Relaxed structures from a DFT study of interstitial O near the interface of amorphous Al2O3 on amorphous In3GaZn2O8

They can include metastable forms and reference structures, such as a clean host or a free molecule. Learned potentials proposed many of the starting structures, and made any amorphous part.

A periodic cell (Al52Ga10In30O159Zn20), relaxed in r2SCAN:
271
Lattice="11 0 0 0 11 0 0 0 26.1985" pbc="T T T"
O 0.411 10.15 0.167
In 8.313 3.505 0.263
O 7.497 9.405 0.266
O 5.548 7.021 0.532
In 2.554 3.699 0.586
Zn 3.561 0.391 0.745
Zn 6.868 0.173 0.827
Ga 5.643 5.104 0.847
O 9.365 5.174 0.912
O 5.906 3.091 1.045
In 3.479 7.451 1.065
O 1.314 7.777 1.145
In 9.368 9.129 1.133
O 3.839 5.179 1.407
In 0.217 6.007 1.422
Zn 0.017 2.482 1.575
O 9.142 2.304 1.704
O 3.272 9.747 1.684
O 3.287 2.056 1.913
Zn 1.345 9.762 1.937
O 1.036 4.011 2.267
O 6.764 5.205 2.445
O 5.835 0.12 2.465
O 0.841 0.854 2.544
O 9.361 7.542 2.498
Zn 8.634 5.72 2.648
O 8.842 10.564 2.576
In 5.338 2.156 2.785
O 5.9 6.189 3.132
O 3.712 7.426 3.104
Zn 4.135 5.259 3.443
Ga 10.331 0.142 3.495
Ga 2.328 1.57 3.466
Zn 8.853 2.77 3.529
O 0.539 6.534 3.623
O 0.254 9.487 3.635
In 4.243 9.482 3.554
O 7.155 1.998 3.943
O 9.447 4.534 4.042
O 4.72 3.53 4.214
Ga 10.201 7.785 4.164
In 7.257 10.75 4.188
O 3.486 0.372 4.304
In 0.658 4.456 4.32
Zn 2.255 7.171 4.346
O 6.077 9.037 4.377
O 10.025 1.536 4.602
O 2.676 5.331 4.831
O 1.77 2.611 4.883
In 6.527 7.085 4.93
O 8.611 7.184 5.149
O 2.96 8.732 5.297
Zn 1.216 9.555 5.377
In 6.326 2.924 5.636
O 8.853 10.177 5.602
O 6.891 5.046 5.781
O 10.913 8.139 5.927
Zn 4.332 0.529 6.044
O 6.367 0.555 6.02
In 8.999 5.007 6.116
In 3.161 3.907 6.183
O 0.144 4.873 6.315
In 9.17 1.067 6.481
Zn 1.193 1.615 6.521
O 5.162 6.956 6.475
O 4.528 2.405 6.626
O 8.15 2.968 6.76
O 1.2 10.689 6.893
In 8.972 8.469 6.952
Zn 0.429 6.588 7.095
In 3.865 8.316 7.198
Zn 5.873 5.442 7.417
O 10.63 2.009 7.516
O 4.309 10.357 7.646
O 2.136 2.863 7.728
O 9.432 6.447 7.721
O 1.801 7.778 7.927
O 7.201 8.762 8.034
In 6.444 10.779 8.016
O 4.179 4.71 8.14
Ga 0.962 9.495 8.239
O 8.382 0.557 8.395
In 4.004 2.56 8.712
O 10.202 9.171 8.815
O 5.957 1.725 8.923
In 7.801 2.77 8.865
O 6.866 4.797 8.989
In 0.404 3.03 9.101
Zn 8.667 5.599 9.288
O 4.365 8.1 9.325
O 9.475 3.848 9.716
Zn 2.312 7.523 9.867
O 1.82 9.679 9.872
In 3.961 10.164 9.909
O 3.23 1.121 10.03
In 6.573 8.201 9.967
In 4.851 5.176 10.113
In 9.271 0.069 10.19
O 6.09 10.255 10.224
O 10.841 1.366 10.402
O 1.858 3.727 10.4
O 8.523 7.212 10.432
Ga 10.182 8.046 10.359
Zn 1.466 0.439 10.694
O 0.56 6.912 10.655
O 4.656 3.229 10.755
Zn 5.982 1.63 10.931
O 7.968 1.662 10.887
O 3.227 6.295 11.087
O 6.037 6.497 11.175
O 9.876 9.516 11.53
Ga 3.013 2.707 11.566
In 9.272 2.936 11.839
In 1.456 5.29 11.856
O 3.74 9.547 12.029
Zn 7.895 6.358 12.143
O 2.099 1.263 12.348
In 4.502 7.494 12.298
O 10.864 4.004 12.433
O 7.966 4.501 12.583
O 6.273 8.588 12.645
O 5.301 1.234 12.69
Zn 5.534 10.356 12.784
O 2.897 4.035 12.857
O 10.011 1.387 13.303
Ga 9.927 8.948 13.302
O 8.71 7.544 13.498
Ga 0.828 1.42 13.62
In 2.453 9.464 13.646
O 0.627 8.357 13.73
O 3.406 7.524 14.002
O 0.944 5.634 14.052
Ga 5.884 2.055 14.199
O 5.686 3.9 14.235
Al 10.968 4.206 14.16
Al 7.541 4.198 14.269
Zn 3.853 4.491 14.346
O 7.694 2.399 14.48
In 7.136 8.495 14.563
O 1.286 10.922 14.588
O 6.348 10.437 14.663
O 0.914 2.855 14.76
O 9.401 9.904 14.82
O 9.441 4.484 15.007
Al 0.754 7.075 14.952
In 9.137 1.061 15.213
O 7.278 5.688 15.338
O 3.06 9.377 15.72
Al 3.639 7.627 15.843
O 5.233 1.559 15.917
O 4.039 5.75 15.888
Al 8.968 5.951 15.937
O 10.208 7.234 15.858
O 5.615 7.665 15.92
O 1.92 6.886 16.232
Al 6.134 0.05 16.275
O 2.986 3.509 16.293
Al 9.757 8.938 16.304
Al 1.804 10.501 16.271
Al 5.763 5.832 16.368
Al 1.214 2.624 16.519
O 8.072 8.443 16.614
O 10.374 2.04 16.716
Al 2.364 5.181 16.676
O 7.816 0.375 16.788
O 2.041 1.118 16.882
Al 4.521 2.853 16.943
O 0.269 9.701 16.946
O 0.621 4.304 17.053
O 5.722 4.163 17.212
Al 9.764 3.565 17.411
O 5.485 9.836 17.38
O 8.875 5.143 17.513
Al 6.523 8.262 17.468
O 8.024 2.864 17.832
O 3.857 7.741 17.847
O 6.609 6.394 17.948
Al 7.256 4.442 18.096
O 2.572 10.234 18.221
Al 7.9 1.206 18.34
Al 4.077 9.395 18.331
O 4.183 2.006 18.434
O 2.532 5.295 18.432
Al 2.517 1.111 18.705
Al 0.817 9.606 18.68
O 1.407 2.563 18.796
Al 2.696 6.957 18.917
Al 1.091 4.369 19.068
O 6.455 0.582 19.169
O 10.167 3.487 19.214
O 1.308 7.982 19.155
O 6.815 8.544 19.224
O 10.139 9.084 19.292
O 9.304 0.875 19.375
Al 10.865 1.844 19.532
O 0.015 5.739 19.474
O 0.768 0.202 19.56
Al 7.2 6.817 19.665
Al 5.042 1.519 19.931
O 7.487 4.731 19.855
Al 10.65 7.431 19.921
Al 9.413 5.038 20
O 8.902 6.809 20.051
O 4.516 9.358 20.125
Al 6.364 9.981 20.282
Al 9.461 10.348 20.274
O 3.336 0.861 20.39
O 3.425 6.783 20.51
O 5.913 6.391 20.832
O 5.891 2.824 20.898
O 1.828 4.304 20.864
O 7.952 10.194 21.077
Al 6.101 4.637 21.25
O 0.409 1.907 21.273
Al 4.806 7.76 21.264
O 5.541 0.346 21.391
Al 0.927 0.193 21.47
O 2.042 9.815 21.536
Al 3.758 10.454 21.482
Al 2.941 5.487 21.588
O 0.145 7.415 21.631
O 9.764 4.67 21.716
O 10.388 10.404 21.751
O 6.155 8.753 21.941
Al 1.374 3.092 22.064
O 4.357 4.551 22.133
Al 6.427 1.688 22.218
Al 1.694 8.148 22.385
Al 0.157 5.756 22.555
O 3.624 8.283 22.559
Al 7.56 9.472 22.636
O 8.119 2.116 22.666
O 7.156 4.76 22.751
O 1.938 6.313 22.77
O 2.78 2.392 22.93
Al 8.709 3.848 22.871
O 0.694 4.063 23.301
O 3.937 10.876 23.305
O 1.001 0.422 23.434
Al 10.453 9.963 23.441
Al 4.133 3.398 23.466
O 8.991 8.833 23.451
O 5.561 2.339 23.63
O 7.022 10.933 23.62
Al 2.636 0.885 23.866
O 0.749 8.793 23.859
O 10.176 5.97 24.005
O 5.005 6.363 23.998
Al 8.333 1.166 24.204
Al 6.56 5.694 24.157
Al 4.108 7.813 24.179
Al 5.362 10.68 24.343
O 9.278 3.529 24.519
Al 9.293 7.365 24.475
O 9.794 0.263 24.552
O 7.573 7.031 24.794
O 5.36 8.985 24.794
Al 10.97 4.114 24.898
O 4.014 3.386 25.24
Al 0.481 0.718 25.337
O 2.794 8.011 25.323
Al 5.666 2.497 25.527
O 6.586 4.501 25.465
O 2.312 0.844 25.552
O 7.441 1.715 25.619
Al 0.996 8.459 25.635
O 5.156 0.687 25.785
O 0.305 2.456 25.805
Al 6.537 8.109 25.802
O 1.113 5.007 25.945
O 10.209 7.9 25.863

A periodic cell (Al52Ga10In30O159Zn20, net moment 2 μB), relaxed in r2SCAN:
271
Lattice="11 0 0 0 11 0 0 0 26.1985" pbc="T T T"
O 0.342 10.108 0.212
O 10.121 4.733 0.337
O 7.533 9.443 0.262
In 8.271 3.598 0.367
O 5.562 7.15 0.629
In 2.683 3.737 0.667
Zn 6.898 0.226 0.78
Zn 3.605 0.369 0.757
O 5.94 3.213 1.141
Ga 5.859 5.274 1.063
In 3.503 7.444 1.093
In 9.396 9.129 1.084
O 1.354 7.78 1.169
O 7.741 5.418 1.292
O 3.942 5.234 1.446
Zn 0.049 2.586 1.536
In 0.128 6.126 1.486
O 9.19 2.336 1.727
O 3.287 9.718 1.731
O 3.319 2.044 1.938
Zn 1.359 9.771 1.94
O 1.111 4.091 2.242
O 9.519 7.428 2.376
O 5.87 0.113 2.466
O 0.859 0.875 2.532
O 8.859 10.517 2.589
In 5.367 2.144 2.784
Zn 8.319 5.873 3.044
O 6.254 5.678 3.13
O 3.905 7.346 3.17
Ga 10.349 0.163 3.446
Ga 2.336 1.573 3.473
Zn 8.878 2.756 3.549
Zn 4.251 5.258 3.461
O 0.252 9.49 3.629
In 4.277 9.508 3.567
O 0.61 6.561 3.66
O 7.172 2.003 3.962
O 9.461 4.538 4.022
Ga 10.23 7.79 4.119
O 4.727 3.523 4.228
In 7.27 10.742 4.181
O 3.504 0.389 4.31
In 0.7 4.479 4.301
Zn 2.348 7.157 4.338
O 6.099 9.007 4.368
O 10.025 1.499 4.62
O 2.725 5.314 4.822
In 6.372 7.007 4.818
O 1.765 2.622 4.882
O 8.55 7.118 4.912
O 2.941 8.759 5.269
Zn 1.178 9.541 5.385
O 8.802 10.152 5.629
In 6.318 2.913 5.654
O 6.886 5.044 5.823
O 10.833 8.133 5.91
O 6.34 0.547 6.012
Zn 4.312 0.544 6.058
In 9.004 4.934 6.116
In 3.127 3.937 6.242
O 0.162 4.876 6.299
O 5.067 6.904 6.416
In 9.178 1.031 6.5
Zn 1.164 1.626 6.51
O 4.509 2.422 6.63
O 8.141 2.943 6.764
In 8.902 8.43 6.903
O 1.113 10.693 6.886
Zn 0.399 6.599 7.067
In 3.843 8.318 7.182
Zn 5.848 5.456 7.428
O 10.603 2.072 7.489
O 4.282 10.353 7.639
O 2.121 2.835 7.747
O 9.363 6.426 7.652
O 1.768 7.786 7.895
O 7.139 8.719 7.987
In 6.429 10.763 8.005
O 4.15 4.709 8.154
Ga 0.915 9.495 8.24
O 8.367 0.542 8.403
In 3.99 2.542 8.726
O 10.161 9.139 8.8
O 5.943 1.71 8.926
In 7.782 2.761 8.873
O 6.833 4.793 8.994
In 0.383 3.013 9.124
Zn 8.64 5.592 9.269
O 4.337 8.082 9.295
O 9.448 3.847 9.716
Zn 2.282 7.519 9.849
In 6.545 8.174 9.94
O 1.798 9.662 9.86
In 3.948 10.142 9.911
O 3.227 1.096 10.036
In 4.816 5.17 10.131
In 9.239 0.059 10.212
O 6.085 10.225 10.193
O 10.833 1.329 10.373
O 1.845 3.723 10.406
O 8.496 7.199 10.411
Ga 10.156 8.039 10.356
O 0.53 6.894 10.625
Zn 1.464 0.423 10.699
O 4.634 3.217 10.759
Zn 5.957 1.619 10.941
O 7.946 1.66 10.892
O 3.199 6.306 11.084
O 6.007 6.502 11.174
O 9.851 9.503 11.53
Ga 2.992 2.714 11.588
In 9.226 2.941 11.868
In 1.432 5.294 11.857
O 3.715 9.542 12.031
Zn 7.867 6.369 12.144
O 2.076 1.267 12.349
In 4.477 7.488 12.317
O 10.844 3.987 12.424
O 7.928 4.51 12.581
O 5.285 1.226 12.701
O 6.24 8.584 12.671
Zn 5.499 10.348 12.827
O 2.893 4.057 12.859
O 9.989 1.376 13.3
Ga 9.905 8.948 13.312
O 8.684 7.55 13.492
Ga 0.804 1.417 13.626
O 0.608 8.365 13.73
In 2.435 9.466 13.666
O 0.901 5.651 14.019
O 3.38 7.524 14.017
Ga 5.867 2.049 14.215
O 5.661 3.893 14.239
Al 10.946 4.211 14.152
Al 7.513 4.204 14.273
Zn 3.821 4.471 14.386
O 7.68 2.401 14.464
In 7.114 8.491 14.584
O 1.28 10.934 14.605
O 0.909 2.868 14.743
O 6.329 10.439 14.685
O 9.384 9.905 14.828
Al 0.734 7.077 14.95
O 9.415 4.494 14.988
In 9.113 1.06 15.221
O 7.255 5.694 15.341
O 3.037 9.374 15.734
O 5.219 1.558 15.933
O 4.02 5.752 15.91
Al 8.949 5.951 15.938
O 10.185 7.239 15.852
Al 3.614 7.622 15.866
O 5.593 7.666 15.936
O 1.894 6.873 16.23
Al 6.117 0.049 16.303
O 2.978 3.511 16.295
Al 9.741 8.941 16.318
Al 1.791 10.508 16.3
Al 5.745 5.835 16.385
Al 1.199 2.631 16.504
O 8.053 8.445 16.623
O 10.361 2.051 16.691
Al 2.342 5.18 16.708
O 7.803 0.376 16.799
O 2.018 1.132 16.904
Al 4.507 2.85 16.967
O 0.615 4.302 17.044
O 0.25 9.706 16.961
O 5.71 4.161 17.216
Al 9.755 3.562 17.417
O 5.462 9.829 17.395
O 8.861 5.139 17.509
Al 6.507 8.26 17.486
O 8.015 2.863 17.831
O 3.825 7.736 17.867
O 6.595 6.393 17.956
Al 7.242 4.438 18.104
O 2.553 10.242 18.226
Al 7.886 1.209 18.357
Al 4.054 9.391 18.354
O 4.168 2.012 18.459
O 2.517 5.293 18.463
Al 2.499 1.123 18.737
Al 0.801 9.616 18.702
O 1.399 2.578 18.841
Al 2.679 6.955 18.963
Al 1.079 4.372 19.114
O 6.436 0.587 19.169
O 10.158 3.491 19.208
O 1.295 7.992 19.172
O 6.798 8.54 19.238
O 10.124 9.095 19.311
O 9.297 0.883 19.381
O 10.999 5.753 19.453
O 0.758 0.216 19.58
Al 10.852 1.856 19.567
Al 7.178 6.811 19.685
O 7.473 4.731 19.858
Al 10.632 7.437 19.93
Al 5.029 1.522 19.966
Al 9.4 5.044 19.98
O 8.885 6.811 20.049
O 4.493 9.345 20.139
Al 6.344 9.977 20.296
Al 9.443 10.36 20.293
O 3.313 0.861 20.411
O 3.389 6.785 20.565
O 5.881 6.381 20.836
O 5.867 2.813 20.947
O 1.776 4.334 20.937
O 7.93 10.212 21.084
O 0.386 1.92 21.306
Al 6.083 4.622 21.276
Al 4.796 7.761 21.297
O 5.514 0.331 21.383
Al 0.914 0.207 21.494
Al 3.745 10.452 21.505
O 0.13 7.416 21.639
O 2.019 9.823 21.553
O 9.794 4.649 21.67
Al 2.912 5.501 21.664
O 10.369 10.42 21.769
O 6.153 8.76 21.956
Al 1.311 3.113 22.139
O 4.335 4.566 22.195
Al 6.45 1.624 22.279
Al 1.664 8.164 22.404
O 8.122 2.181 22.603
Al 0.112 5.754 22.568
O 3.603 8.322 22.573
O 7.16 4.82 22.746
Al 7.52 9.558 22.672
O 1.893 6.333 22.836
Al 8.713 3.916 22.853
O 2.73 2.402 22.977
O 3.934 10.905 23.322
O 0.984 0.427 23.45
O 0.625 4.082 23.386
Al 4.118 3.368 23.486
O 8.945 8.896 23.507
Al 10.414 10.013 23.468
O 6.983 0.057 23.572
O 5.546 2.331 23.654
Al 2.617 0.877 23.894
O 9.963 5.93 23.898
O 0.71 8.816 23.877
O 5 6.459 24.026
Al 6.519 5.706 24.171
Al 4.118 7.913 24.198
Al 8.513 1.514 24.261
Al 5.376 10.797 24.363
O 9.252 3.302 24.471
Al 9.241 7.378 24.457
O 9.797 0.331 24.592
O 7.537 7.042 24.834
O 5.37 9.083 24.819
Al 10.906 4.056 25.015
O 3.98 3.353 25.262
O 2.798 8.051 25.347
Al 0.489 0.688 25.371
O 6.492 4.435 25.385
O 2.312 0.676 25.577
Al 5.706 2.641 25.559
Al 1.003 8.444 25.633
O 7.457 1.785 25.68
O 5.181 0.766 25.842
O 0.419 2.425 25.811
Al 6.535 8.166 25.81
O 1.289 5.056 25.858
O 10.238 7.802 25.853

A periodic cell (Al52Ga10In30O159Zn20, charge -1, net moment 1 μB), relaxed in r2SCAN:
271
Lattice="11 0 0 0 11 0 0 0 26.1985" pbc="T T T"
O 0.272 10.073 0.228
O 10.174 4.743 0.318
O 7.512 9.458 0.284
In 8.301 3.579 0.368
O 5.436 7.158 0.386
Zn 3.579 0.382 0.729
In 2.696 3.746 0.72
Zn 6.863 0.25 0.757
Ga 5.864 5.321 0.961
O 7.74 5.416 1.037
O 5.949 3.247 1.111
In 3.447 7.452 1.081
O 1.295 7.765 1.135
In 9.37 9.079 1.101
O 3.957 5.254 1.44
In 0.135 6.086 1.537
Zn 0.071 2.523 1.588
O 9.202 2.318 1.73
O 3.258 9.741 1.707
O 3.32 2.035 1.947
Zn 1.338 9.765 1.937
O 1.1 4.058 2.281
O 9.485 7.386 2.402
O 5.869 0.136 2.458
O 0.865 0.842 2.558
O 8.867 10.488 2.608
In 5.391 2.17 2.765
Zn 8.231 5.781 2.848
O 6.245 5.856 3.078
O 3.85 7.413 3.12
Zn 4.339 5.259 3.443
Ga 10.344 0.131 3.487
Ga 2.351 1.552 3.487
In 4.268 9.505 3.545
Zn 8.901 2.777 3.551
O 0.251 9.46 3.637
O 0.612 6.555 3.673
O 7.198 2.005 3.95
O 9.428 4.593 3.971
Ga 10.21 7.759 4.147
O 4.733 3.478 4.245
In 7.277 10.75 4.173
O 3.483 0.351 4.335
In 0.709 4.473 4.325
Zn 2.367 7.146 4.341
O 6.095 9.038 4.359
O 10.052 1.521 4.612
O 2.757 5.312 4.807
In 6.412 7.03 4.792
O 1.782 2.608 4.892
O 8.563 7.195 5.048
O 2.97 8.73 5.298
Zn 1.212 9.518 5.378
O 8.841 10.184 5.62
In 6.341 2.896 5.653
O 6.878 5.029 5.798
O 10.871 8.134 5.93
O 6.368 0.553 6.017
Zn 4.335 0.524 6.059
In 8.981 5.016 6.075
In 3.202 3.892 6.168
O 0.122 4.881 6.288
In 9.19 1.062 6.492
Zn 1.211 1.611 6.534
O 5.169 6.965 6.451
O 4.542 2.389 6.661
O 8.174 2.966 6.763
In 8.917 8.453 6.908
O 1.197 10.677 6.881
Zn 0.407 6.597 7.085
In 3.872 8.315 7.199
Zn 5.883 5.466 7.421
O 10.65 1.99 7.539
O 2.14 2.885 7.728
O 9.394 6.447 7.683
O 4.312 10.354 7.657
O 1.789 7.778 7.92
In 6.444 10.79 8.025
O 4.189 4.724 8.146
O 7.194 8.774 8.055
Ga 0.946 9.496 8.238
O 8.38 0.573 8.403
In 3.999 2.575 8.732
O 10.189 9.174 8.818
O 5.961 1.737 8.939
In 7.806 2.781 8.871
O 6.866 4.807 8.999
In 0.41 3.031 9.118
Zn 8.668 5.607 9.278
O 4.362 8.098 9.323
O 9.48 3.858 9.719
Zn 2.303 7.529 9.865
O 1.812 9.684 9.869
In 3.955 10.164 9.914
O 3.231 1.122 10.036
In 6.57 8.212 9.989
In 4.847 5.191 10.12
In 9.277 0.074 10.189
O 6.081 10.265 10.232
O 10.846 1.368 10.416
O 1.864 3.736 10.414
O 8.52 7.212 10.433
Ga 10.175 8.057 10.364
O 0.549 6.914 10.645
Zn 1.475 0.445 10.713
O 4.653 3.241 10.766
Zn 5.983 1.636 10.943
O 7.972 1.667 10.897
O 3.22 6.311 11.091
O 6.03 6.507 11.192
O 9.864 9.523 11.538
Ga 3.017 2.729 11.597
In 9.268 2.935 11.864
In 1.451 5.304 11.867
O 3.725 9.555 12.039
Zn 7.893 6.365 12.152
In 4.49 7.498 12.322
O 2.1 1.282 12.364
O 10.866 3.999 12.44
O 7.966 4.511 12.597
O 5.287 1.252 12.699
O 6.26 8.604 12.651
Zn 5.514 10.371 12.798
O 2.91 4.068 12.873
O 10.02 1.4 13.328
Ga 9.919 8.963 13.316
O 8.695 7.562 13.499
Ga 0.837 1.438 13.652
O 0.623 8.384 13.735
In 2.453 9.483 13.679
O 0.908 5.673 14.016
O 3.398 7.537 14.022
Ga 5.87 2.064 14.219
O 5.669 3.908 14.24
Al 10.968 4.225 14.168
Al 7.521 4.205 14.279
Zn 3.82 4.474 14.415
O 7.686 2.406 14.472
In 7.124 8.515 14.576
O 1.298 10.945 14.621
O 6.34 10.463 14.663
O 0.948 2.894 14.761
O 9.394 9.916 14.832
O 9.444 4.492 15.031
Al 0.749 7.094 14.954
In 9.131 1.076 15.233
O 7.268 5.691 15.346
O 3.057 9.389 15.741
O 5.221 1.573 15.937
O 4.029 5.77 15.928
Al 8.956 5.973 15.945
O 10.199 7.25 15.852
Al 3.625 7.636 15.877
O 5.607 7.668 15.923
O 1.909 6.898 16.229
Al 6.128 0.064 16.287
O 2.995 3.542 16.328
Al 9.751 8.95 16.322
Al 1.808 10.521 16.322
Al 5.754 5.84 16.388
Al 1.229 2.661 16.53
O 8.062 8.439 16.614
O 10.391 2.071 16.691
O 7.812 0.38 16.79
Al 2.363 5.222 16.751
O 2.038 1.153 16.905
Al 4.51 2.85 16.993
O 0.263 9.701 16.966
O 0.643 4.341 17.051
O 5.712 4.165 17.222
Al 9.761 3.59 17.378
O 5.471 9.836 17.351
O 8.868 5.167 17.517
Al 6.503 8.274 17.474
O 8.025 2.874 17.77
O 3.852 7.751 17.891
O 6.597 6.394 17.958
Al 7.253 4.441 18.091
O 2.542 10.249 18.2
Al 7.864 1.232 18.342
Al 4.066 9.429 18.334
O 4.152 2.013 18.481
O 2.537 5.342 18.511
Al 0.827 9.61 18.713
Al 2.485 1.134 18.758
O 1.399 2.608 18.826
O 6.415 0.625 19.148
Al 1.082 4.401 19.111
Al 2.775 6.987 19.075
O 10.152 3.506 19.169
O 1.344 7.995 19.23
O 6.796 8.56 19.215
O 9.283 0.89 19.349
O 10.139 9.094 19.297
O 10.99 5.769 19.43
O 0.749 0.247 19.538
Al 10.832 1.875 19.525
Al 7.167 6.855 19.674
O 7.503 4.675 19.843
Al 10.63 7.439 19.921
Al 5.001 1.503 19.992
Al 9.396 5.042 19.951
O 8.873 6.81 20.035
O 4.481 9.505 20.056
Al 6.274 9.966 20.288
Al 9.407 10.361 20.252
O 3.267 0.884 20.451
O 3.467 6.763 20.693
O 5.848 2.825 20.945
O 5.946 6.329 20.852
O 1.742 4.351 20.956
O 7.894 10.214 21.037
Al 6.175 4.583 21.238
O 0.336 1.943 21.276
O 5.529 0.361 21.399
Al 0.871 0.237 21.454
O 1.923 9.83 21.488
Al 3.689 10.378 21.487
O 9.83 4.633 21.623
O 0.087 7.429 21.637
Al 2.883 5.471 21.727
Al 4.896 7.503 21.73
O 10.318 10.455 21.735
O 6.139 8.777 21.941
Al 1.233 3.132 22.139
Al 6.476 1.659 22.259
O 4.299 4.542 22.283
Al 1.616 8.199 22.377
O 8.112 2.292 22.629
Al 0.062 5.779 22.551
O 3.535 8.499 22.556
Al 7.504 9.603 22.641
O 7.162 4.854 22.744
O 1.85 6.368 22.849
Al 8.779 4.085 22.942
O 2.634 2.399 22.981
O 3.887 10.945 23.296
O 0.915 0.422 23.421
O 0.575 4.114 23.409
Al 10.383 10.046 23.434
Al 4.062 3.292 23.495
O 5.03 6.767 23.51
O 8.915 8.927 23.476
O 7.014 0.105 23.554
O 5.487 2.238 23.655
O 9.733 5.915 23.745
Al 2.543 0.861 23.875
O 0.668 8.834 23.861
Al 6.396 5.788 24.062
Al 8.498 1.553 24.239
Al 4.066 8.115 24.187
Al 5.36 10.96 24.3
Al 9.145 7.389 24.404
O 9.277 3.314 24.524
O 9.76 0.342 24.592
O 7.421 7.112 24.744
O 5.345 9.22 24.794
Al 10.978 3.957 25.078
O 3.874 3.236 25.266
O 6.159 4.538 25.255
O 2.755 8.061 25.327
Al 0.442 0.635 25.388
O 2.26 0.569 25.55
O 7.424 1.848 25.647
Al 5.655 2.686 25.556
Al 0.934 8.427 25.612
O 10.169 7.777 25.793
Al 6.495 8.256 25.757
O 5.17 0.803 25.859
O 0.423 2.358 25.853
O 1.316 5.009 25.883
